formula & symmetry & system & functional & remark & result \\
\hline
amorphous-phase HfOF2 & - & reaction Hf* + 4 F* + 4 HNMe2(g) → Hf vacancy + Hf(NMe2)4(g) + 4 HF(g) at a top Hf atom (originally bonded to 6 F), 1.39 nm² cell & ωB97M-V//r2SCAN+rVV10 & r2SCAN+rVV10 missed its lab check on which materials etch; one site of one small amorphous model & overall reaction energy per atom removed 7.78 eV \\
clean (110) surface of InP & - & surface In atom (bonded to 3 P, and to Cl of the adsorbate; 0.5 Å below the adsorbate-free surface's top heavy atom) beside intact adsorbed SiMe3Cl, coverage 0.68 per nm² & r2SCAN+rVV10 & - & shortest bond length In-P 2.52 Å; longest bond length In-P 2.54 Å; bond length In-Cl (to the adsorbate) 2.82 Å \\
F_i in a-In-Ga-Zn-O (In:Ga:Zn = 1:1:2) & - & at a site where it rests at charge -1 as a fluoride ion, with F bonded to Ga at 1.91 Å, In at 2.22 Å, Fermi level at the conduction band minimum, against ½F2 & DFT-r2SCAN & a learned potential made the glass; not checked against measurements; one site in one model; includes a lasting rearrangement of the glass & formation energy (charge -1) -3.32 eV \\
C on O's site near the interface of amorphous SiO2 on amorphous InGaZnO4 & - & 5.4 Å into the amorphous InGaZnO4 from interface 1 & DFT-r2SCAN & one site in one model; one charge is only metastable; the glass itself may hold the carrier; includes a wider rearrangement of the stack; an unsure charge correction; its depth differs with its charge; the same calculation in HSE06 missed its lab check & transition level above valence band of amorphous InGaZnO4 (+4/+2) 1.98 eV \\
reaction RuO(EtCp)* → RuO* + (EtCp)* on Ru(10-15) & - & - & harmonic transition-state theory on RPBE//rev-vdW-DF2 & an adsorbate's ring lies on the surface, and has nearly left its metal; the barrier may be too low, as DFT didn't follow the whole path & log10 of the forward rate constant in s⁻¹ (200 °C) 10.4; log10 of the forward rate constant in s⁻¹ (300 °C) 10.9; log10 of the forward rate constant in s⁻¹ (400 °C) 11.2 \\
hafnium orthosilicate (HfSiO4) & #141 & Y_Hf-N_O pair, charge 0, spin 1, about Cs symmetry, nucleus: Hf with 7 O at 2.04 to 2.30 Å and 1 N at 2.23 Å, 2.23 Å from the atom with the most spin & r2SCAN on HSE06 geometries & - & net spin on the atom (in its Voronoi cell) -0.020 electrons \\
wurtzite AlN & P63mc & Mg on Al's site next to a vacancy of N, charge +1, spin 1/2, about Cs symmetry, nucleus: Al with 3 N at 1.82 to 1.83 Å, 3.6 Å from the atom with the most spin & DD-PBE0 on HSE06 geometries & the isotropic part lacks core polarization & isotropic ²⁷Al hyperfine coupling a -7.59 MHz; axial ²⁷Al hyperfine coupling b (A∥ = a + 2b) 4.14 MHz \\
first reaction intermediate in the H3O⁺-assisted hydrolytic scission of the Ge–O linkage of Ge(OH)3–OGe(OH)3 (modelling GeO2) in water & - & 1 further explicit water, etchant at 1 mol/L, associative path; at this point: adduct & B3LYP-D4/C-PCM & - & Ge-O distance (bond to the leaving group) 1.785 Å \\
inward diffusion of N at the Al-terminated γ-TiAl(110) surface & - & indices of the four-atom cell, 1.5 N atoms/nm², from its most stable site on the surface to that up to 2.15 Å deep & r2SCAN+rVV10 on rescaled rev-vdW-DF2 geometries & not checked against measurements; the slab may have a lower magnetic state & overall barrier (without zero-point energy) 1.79 eV \\
dimolybdenum carbide (Mo2C) & #60 & bound N–vacancy pair, with the vacancy on the Mo site,, N next to 5 Mo, host C displaced off the lattice sites & DFT-r2SCAN & - & shortest N-Mo distance 2.06 Å; distance of N from the nearest ideal C site (a vacated one) 0.05 Å; distance of N from the nearest vacated Mo site 2.1 Å \\
monoclinic As2Se3 & P21/c & interstitial Ar & r2SCAN+rVV10 with HSE06 band edges & the carriers may be the host's own; a lower state may be missing & lowest stable charge -2 e \\
4H-SiC & P63mc & Mg on Si's site next to interstitial F, on the quasi-cubic site of Si, net spin 2 μB at charge +1 and 1 μB at charge 0 & DD-r2SCAN & the spin is unsure & mass-weighted displacement ΔQ between the charge states (+1/0) 2.13 amu^½ Å; largest displacement of an atom between the charge states (+1/0) 0.43 Å \\
wurtzite AlN with 16.7% Ca and 16.7% Ti on the cation sublattice & - & (0001) film at -3% biaxial strain, one quasi-random Al32Ca8Ti8N48 cell, uniform polarization reversal through the layered hexagonal structure & DFT-PBEsol & not checked against measurements & switching barrier 512.0 meV per formula unit; energy of the reversed state relative to the start, with the dopants left in place -5.4 meV per formula unit; spontaneous polarization (half the charge switched along c) 133.6 μC/cm² \\
Ge(100)-(2×1), with one SH and one H on each dimer, and every SH on the same side of the row & - & surface S atom (bonded to Ge, and to Hf of the adsorbate; accepting an H bond from S; 0.1 Å below the adsorbate-free surface's top heavy atom) beside the adsorbed product of the step S-H* + Hf(NMe2)4 → S-Hf(NMe2)3* + HNMe2, coverage 0.78 per nm² & HSE06 ΔSCF on r2SCAN+rVV10 geometries & its lab check passed, but had no case like this; the product may have lower forms & core-level S 2p3/2 binding energy (from the vacuum level of the adsorbate-free surface, calibrated to one measured line) 166.06 eV \\
Ir(100) surface carrying 10.2 adsorbed oxygen atoms per nm², with no termination before adsorption & - & reaction O(g) → O(surface), 1.18 nm² cell & rev-vdW-DF2//r2SCAN+rVV10 & r2SCAN+rVV10 missed its lab check; a rebuilt layer, which a real surface needn't reach & mean reaction energy (from zero up to this coverage) -4.90 eV \\
Pbca-ZrO2 (antipolar orthorhombic polymorph) & - & clamped to the polar phase's (101) plane at 0% biaxial strain, in its own lowest orientation & r2SCAN+rVV10 & not checked against measurements & energy relative to the polar Pca21 film -12.7 meV per formula unit \\
antipolar Pbca Hf0.5Zr0.5O2 (001) slab in vacuum (6 cation layers) & - & indexed on a 10.0 × 5.2 × 5.1 Å cell, Hf and Zr in alternate planes, at +3% biaxial strain, bare & one-shot HSE06 on r2SCAN+rVV10 orbitals and geometries & this method missed its lab check; it may have no barrier to the lower form; only metastable; the k-mesh can miss a band edge & ionisation energy (from the bulk band edge, face with the higher vacuum level) 9.05 eV; ionisation energy (from the bulk band edge, face with the lower vacuum level) 8.89 eV \\
the transition state of the gas-phase ligand exchange NiHCl + SiH4 → NiH2 + SiH3Cl & - & triplet path & ωB97X-D3(BJ) & - & Ni-Cl distance (breaking bond) 2.27 Å; Ni-Cl Mayer bond order (breaking bond) 0.53; Si-H distance (breaking bond) 1.72 Å; Si-H Mayer bond order (breaking bond) 0.47; Ni-H distance (forming bond) 1.62 Å; Ni-H Mayer bond order (forming bond) 0.48 \\
atomic F on the Si-terminated hexagonal MoSi2(10-11) surface & - & the most weakly bound atom of an adsorbed layer of 5.6 F atoms/nm² (4 per cell), with the others left on the surface, most stable site & rev-vdW-DF2 & - & largest displacement of a host atom (in the cell, from all its F atoms together) 0.92 Å; strain energy of the host lattice (in the cell, from all its F atoms together) 1.07 eV \\
F-43m CdTe host with iodine incorporated at 3.12% of the tellurium lattice positions (4.5×10²⁰ cm⁻³) & - & periodic array of neutral dopants, at the undoped r2SCAN+rVV10 lattice, no spin-orbit coupling & LAK on r2SCAN geometries & not checked against measurements & band velocity relative to the undoped band's (corrected for the array's band folding, at the Fermi surface) 0.99; spectral weight kept by the unfolded band (at the Fermi surface) 98 %; share of the band on I (at the Fermi surface) 1.7 %; share of the band on the replaced atom before doping (at the Fermi surface) 1.7 % \\
amorphous In-Zn-O with In:Zn = 5:1 & - & O atom (bonded to 3 In and 1 Zn; 3.48 Å from the defect) at interstitial H (charge +1; as a hydroxyl; nearest metals Zn at 2.5 Å, In at 2.6 Å, In at 2.6 Å, In at 3.0 Å and Zn at 3.2 Å) & HSE06 on r2SCAN geometries & such values missed their lab check; a learned potential made the glass & quadrupole coupling C_Q of ¹⁷O 1.98 MHz \\
Ag(001) top electrode / P4mm BaTiO3(001) / SrO-terminated SrRuO3(001) bottom electrode stack under short-circuit conditions & - & 17 cation planes thick, ending in TiO2, cubic perovskite SrRuO3 and fcc Ag strained to fit the film, abrupt single-domain model, polarized away from the top interface & r2SCAN+rVV10 & not checked against measurements & out-of-plane strain in the film's middle (relative to the bulk at the same in-plane lattice) 0.2 %; mean out-of-plane polar cation-anion offset in the bulk 0.14 Å \\
gas-phase reaction Co(Me-amd)2 → Co(CH3NC(CH3)N)(Me-amd) + CH3 & - & Me-amd: N,N'-dimethylacetamidinate & a collision-limit estimate on PBE0-D3(BJ) with Lindemann falloff & not checked against measurements; a ground state's spin is unsure & log10 of an upper bound on the rate constant in s⁻¹ (300 °C, in 100 Pa of N2) -10.5 \\
polar orthorhombic HfO2 (space group 29) with cation-site Y at 12.5% and compensating O vacancies on 3.12% of the O sublattice & - & clamped to the polar phase's (001) plane at -2% biaxial strain, in its own lowest orientation, one quasi-random Hf28Y4O62 cell & r2SCAN+rVV10 & - & effective coordination number of Y 6.8; mean bond length of Y 2.282 Å; effective coordination number of Hf 6.5; mean bond length of Hf 2.119 Å; effective coordination number of O 3.4; mean bond length of O 2.131 Å \\
amorphous In-Zn-O with In:Zn = 1:2 & - & O atom (bonded to 1 In and 3 Zn; 2.90 Å from the defect) at an O vacancy with one H 2.5 Å away (charge -1; as H on metal; the missing O was bonded to 1 In and 3 Zn; the metals nearest to the vacant site are In at 1.6 Å, Zn at 1.8 Å, Zn at 1.8 Å, Zn at 2.1 Å and In at 3.4 Å) & HSE06 on r2SCAN geometries & such values missed their lab check; a learned potential made the glass; it may ionize in a larger cell; metals trap two of the electrons, and in HSE06 such forms are almost never as stable as charge +1 & quadrupole coupling C_Q of ¹⁷O 2.98 MHz \\
rutile GeO2 & P42/mnm & F on O's site next to Si on Ge's site, charge +1, C2v symmetry & PBEsol at r2SCAN's lattice & - & bond length Si-O (the shortest at the defect) 1.714 Å; mean distance from F to 2 Ge neighbours (for the defect's F) 2.027 Å \\
Co(CO)4_ads → Co(CO)3_ads + CO_ads on the Al/Co-terminated (110) face of CoAl (areal density of preadsorbed Co = 17.6 nm⁻²) & - & 0.91 nm² cell & harmonic transition-state theory on rev-vdW-DF2 & this method missed its lab check on clean surfaces' barriers; may be too fast, as any rise to the separated fragments isn't counted & log10 of the reaction probability per collision from the gas (300 °C) 0.0 \\
Cl-capped Si(111) with Cl bonded 1:1 to the top-layer Si atoms & - & F atom (bonded to Si of the surface; F-surface Si 1.60 Å) of reacted ClF3 (split into Cl (on Si), 2 × F (on Si) and Cl2FSi (with Cl2Si from the slab, with no bond to the surface)), coverage 0.87 per nm² & PBEsol ΔSCF on r2SCAN+rVV10 geometries & other products may be lower & core-level F 1s binding energy (from the vacuum level of the adsorbate-free surface, calibrated to one measured line) 690.79 eV \\
Ga–N bond cleavage in Ga(OH)F(H2O)-NHGa(OH)2(H2O) (a cluster model of GaN) by F⁻ in aqueous solution & - & 3 further explicit waters, etchant at 1 mol/L, a path on which the metal first binds the new group & ωB97M-V/C-PCM//B3LYP-D4 & this method missed its lab check; the metal has fewer neighbors than in many solids, so may react far more easily than its film; the metal may hold too few waters; ωB97M-V's barriers on metals are below measured ones; forms with a further bridge, which can be much lower, were left out & Gibbs energy barrier at 25 °C (largest rise from the reactants or any minimum reached first) 39.7 kJ/mol; log10 of the Eyring rate per bond in s⁻¹ (25 °C, 1 mol/L of etchant) 5.8 \\
C-type scandium(III) oxide & - & N_O-Mg_Sc pair, charge +3, C1 symmetry, atom: the defect's Mg, with 5 O as neighbours & DFT-r2SCAN & - & on-site force constant (stiffest axis, with all other atoms held) 13.2 eV/Å²; on-site force constant (middle axis, with all other atoms held) 12.2 eV/Å²; on-site force constant (softest axis, with all other atoms held) 9.07 eV/Å² \\
diffusion of the N self-interstitial along the Σ17 (410)[001] symmetric tilt grain boundary in rock-salt TiN & - & - & DFT-PBEsol & not checked against measurements & migration barrier (along [001]) 0.81 eV \\
reaction Si3H8* → SiH3SiH2SiH2* + H* on Co/Si-terminated CoSi(100) precovered with 1.9 (EtCp) per nm² & - & 1.56 nm² cell & optB88-vdW//rev-vdW-DF2 & not checked against measurements; it may split as it lands & reaction energy (each species adsorbed separately) -0.50 eV \\